{"formula": "tetragonal STO", "sg": "I4/mcm", "case": "Pb(Sr), 1/8 substitution", "xc": "r2SCAN+rVV10", "substitution energy [eV]": 4.71}
{"formula": "Ag3Br2Cl2", "sg": "P-1", "case": "I(Br), 1/10 substitution", "xc": "HSE06", "substitution energy [eV]": 0.15}
{"formula": "HgSnAs2", "sg": "I-42d", "case": "Sb substituting for Sn, 1 in 8", "xc": "BEEF-vdW", "remark": "doubtful: it includes the strain energy of another functional's geometry", "substitution energy [eV]": 0.71}
{"formula": "Ti2NbB4", "sg": "Immm", "case": "Sn substituting for Nb, 1 in 5", "xc": "MS-PBEl", "remark": "doubtful: it includes the strain energy of another functional's geometry", "substitution energy [eV]": 5.98}